First-principles data

According to r²SCAN+rVV10, the etch step *Y + *OH + HF(g) → *Y-F + H2O(g) (HF turning OH into H2O; once the site has reacted with 1 HF) on bixbyite-structured Y2O3 (111) surface without adsorbates (1.94 nm² cell) has a r(Y–F) (newly formed bond, product) of 2.33 Å.
At the r2SCAN level, In on W's site in amorphous W50Si20N30 (mean over sites) (remark: not checked against measurements; a learned potential made the glass; the glass settled further at some sites) shows a substitution energy relative to bulk In and bulk W of 1.97 eV.
At the DD-RSH-CAM level, the Li_Hf defect in HfO2 (#137) (remark: a further charge may be stable) shows a maximum stable charge state, q_max of 2 e and a lowest thermodynamically stable charge state of -3 e.
At the r²SCAN+rVV10 level, the band of the symmetric Si-O stretch of O bonded to C and Si (mixed with the skeletal bend at Si bonded to C and three O; one mode per cell) at the reacting site after the step O-H* + SiPh(OMe)3 → O-SiPh(OMe)2* + MeOH on (101) surface of α-cristobalite SiO2 with 4.9 Q³ silanols/nm² (1.6 nm² cell) (remark: the product may have lower forms) shows a mean length of the bonds involved in the stretch of 1.638 Å, a bond-projected interatomic force constant in Cartesian coordinates of 23.8 eV/Å² and a share of the assigned vibration in the band of 33 %.
At the RPBE on r²SCAN geometries level, gold diffusion by exchange with a vacancy in tetragonal TaTiN<sub>2</sub> (I4<sub>1</sub>/amd, no. 141) (alloy with ordered site occupancy, diffusing atom at a N lattice site, forming a pair with a missing N atom) (remark: the same calculation in r2SCAN missed its lab check; diffusion in real samples may be far faster) shows a diffusion activation energy at the equilibrium vacancy concentration, N2 reference of 3.62 eV.
According to BEEF-vdW on rev-vdW-DF2 geometries, an ordered monolayer of the sulfonic acid C10H5F17O3S (R-SO3H → RSO3* + H*, R = 1H,1H,2H,2H-perfluorodecyl, H* on a surface anion) on adsorbate-free α-Al2O3(1-102) (2.74 molecules per nm², 2 per cell) (remark: not checked against measurements) has a monolayer formation energy per molecule from the uncoated substrate and the vapor (negative values favorable) of -3.75 eV.
According to binary-encounter-Bethe (BEB) theory on G0W0 levels//ωB97X-D3(BJ), gaseous GeCpCl3 (name: trichloro(cyclopentadienyl)germane) (remark: not checked against measurements) has a total ionization cross section at an incident electron energy of 10 eV of 0.154 Å², a total ionization cross section at an incident electron energy of 12 eV of 0.725 Å², a total ionization cross section at an incident electron energy of 15 eV of 3.63 Å², a total ionization cross section at an incident electron energy of 20 eV of 9.41 Å², a total ionization cross section at an incident electron energy of 30 eV of 17.5 Å² and a total ionization cross section at an incident electron energy of 50 eV of 23.8 Å².
According to r²SCAN on HSE06 geometries, Al on B's site next to a vacancy of N in h-BN (P63/mmc) (at the measured lattice, charge 0, spin 1/2, about C2 symmetry, nucleus: N with 3 B at 1.44 to 1.45 Å, 3.78 Å from the atom with the most spin, mean of 2 alike) (remark: in a test radical the isotropic part was over 25% off the all-electron value) has a ¹⁴N Fermi contact hyperfine constant of 1.15 MHz and a ¹⁴N anisotropic hyperfine constant b (A∥ = a + 2b) of 0.20 MHz.
At the r2SCAN level, an O atom (bonded to 3 Ga; 2.81 Å from the defect) at an O vacancy holding one H (charge -1; as H on metal; the missing O was bonded to 4 Ga; nearest metals Ga at 1.4 Å, Ga at 1.8 Å, Ga at 2.3 Å, Ga at 2.5 Å and Ga at 3.3 Å) in amorphous In-Ga mixed oxide with a molar In-to-Ga ratio of 1:5 (remark: such values missed their lab check; a learned potential made the glass; it may ionize in a larger cell; metals trap two of the electrons, and in HSE06 such forms are almost never as stable as charge +1; the sign means little, as η is near 1) shows a ¹⁷O quadrupolar coupling constant C_Q of 4.41 MHz and an electric field gradient asymmetry parameter of 0.97.
According to PBEsol ΔSCF on r²SCAN+rVV10 geometries, a surface Mg atom (bonded to 5 O, and to N of the adsorbate; 0.1 Å above the adsorbate-free surface's top heavy atom; one of 2 alike) beside intact adsorbed SiH2(NEt2)2 on bare MgO(100) (coverage 0.57 per nm²) (remark: its lab check passed, but had no case like this) has a ΔEB(Mg 2p3/2) relative to the substrate line of 0.55 eV.
According to transition-state theory on RPBE//r²SCAN+rVV10, the reaction GaCl3(g) + H* → GaCl2* + HCl(g) (exchange with a surface group; the molecule's Cl atom bonds to the surface group's H atom, and the rest of the molecule stays on the surface) at a surface P atom on H-covered 2×2 InP(001) surface (one H on each dimer, 1.39 nm² cell) (remark: not checked against measurements; the products lie above the transition state; the saddle may be that of another motion) has a log10 of the gas-surface reaction rate in s⁻¹ per free site at a reactant gas pressure of 1 Torr and 550 °C of -1.4, a log10 of the gas-surface reaction rate in s⁻¹ per free site at a reactant gas pressure of 1 Torr and 700 °C of -0.7, a log10[k(400 °C)/s⁻¹], starting from the adsorbed state of 3.7, a log10[k(550 °C)/s⁻¹], starting from the adsorbed state of 5.5 and a log10[k(700 °C)/s⁻¹], starting from the adsorbed state of 6.8.
According to rev-vdW-DF2//r²SCAN+rVV10, the reaction SiH2CH3* + H* → SiH2* + CH4(g) (elimination from an adsorbed fragment; the group's CH3 leaves with the other site's H) at neighbouring atoms of two dimers in one row (Ge-SiH2CH3 and Ge-H) on H/Ge(001)-(2×1), H-covered everywhere but the reaction site (2.56 nm² cell) (remark: not checked against measurements; a state with two lone dangling bonds may have a lower, spin-polarized form; its electronic state is in doubt; other bonds change too; the path's product lies well above the lowest) has an E_rxn to fully separated products of 1.25 eV and a desorption energy E_des (gaseous product) of 0.32 eV.